Ga₆Ba₅F₂ (space group P3̄c1, No. 165) / r2SCAN+SOC / magnitude of the valence-band spin splitting: 0.00 meV / VB spin-splitting coefficient α: 0.00 eV Å / conduction-band spin splitting Δc: 0.00 meV / spin-splitting strength α in the conduction band: 0.00 eV Å